crystal, symmetry, case, functional, result, expt.
tetragonal YLi2Ga2, I4/mmm, -, PET-OMat-S (machine-learned potential), lowest optical phonon at the zone centre (negative if imaginary) 37.69 cm⁻¹, -
tetragonal MoRu2Ni, P4/mmm, -, LAK, density of states within about 0.2 eV of the Fermi level 0.596 states/eV per atom; mean Fermi velocity 4.963 10⁵ m/s, -
rhombohedral GdCuAl4Ge2, R-3m, -, PET-OMat-S (machine-learned potential), lowest optical phonon at the zone centre (negative if imaginary) 62.39 cm⁻¹, -
rhombohedral Rh3In4, R-3m, -, r2SCAN meta-GGA, lattice constant a 4.510 Å; lattice constant c 21.92 Å; density 9.910 g/cm³; mean distance to the nearest neighbour 2.727 Å, -
hexagonal NbSe2, P63/mmc, -, r2SCAN+D3(BJ), lattice constant a 3.469 Å; lattice constant c 24.94 Å; density 6.410 g/cm³; mean distance to the nearest neighbour 2.596 Å; shortest distance from Nb to its first shell of neighbours 2.595 Å; longest distance from Nb to its first shell of neighbours 2.597 Å, "a = 3.44, c = 25.24 Å (4H, phase reported at Nb excess x 0.05-0.17); NbSe2 (hexagonal, P63/mmc): density = 6.3 g/cm³ (298 K)"
tetragonal Nb3W4Mo, I4/mmm, "I4/mmm ordering, 42% unlike pairs", r2SCAN meta-GGA, volume 16.6 Å³/atom, -
monoclinic NbSn2Te6, C2/m, -, DFT-LDA, density of states within about 0.2 eV of the Fermi level 0.729 states/eV per atom, -
rhombohedral Sc2InS, R-3m, uniaxially strained by +1.5% along [1-100], DFT (PBEsol), volume 20.3 Å³/atom, -